Calculated properties

We ran DFT (r2SCAN) on the (221) facet of Nb2MoB2 in #127 and found that its surface formation energy is 3.44 J m-2. When the (130) facet of RbPt4Ga4 in #87 is calculated with DFT (r2SCAN) (remark: perhaps lowered by a distortion), the surface formation energy is 0.58 J m-2. When the (100) facet of kesterite Cu2ZnSiTe4 is calculated with r2SCAN+rVV10, the surface formation energy is 0.72 J m-2. When the (111) facet of Ca5Ga6O14 in #36 is calculated with DFT (r2SCAN), the surface formation energy is 1.10 J m-2. When the (001) facet of TaMoB2 in #38 is calculated with DFT (r2SCAN), the surface formation energy is 3.07 J m-2. When the (010) facet of ruthenium diselenide (RuSe2) in #58 is calculated with DFT (r2SCAN), the surface formation energy is 1.15 J m-2. We ran DFT (r2SCAN) on the (100) facet of CoRu in #51 and found that its surface formation energy is 2.43 J m-2. When the (211) facet of cubic NaMn7O12 is calculated with DFT (r2SCAN), the surface formation energy is 1.35 J m-2.